When calcium telluride (P6₃/mmc) (relaxed at 1.5 GPa from wurtzite) is calculated with r²SCAN+rVV10, the enthalpy relative to the NiAs type structure is 195.9 meV/atom.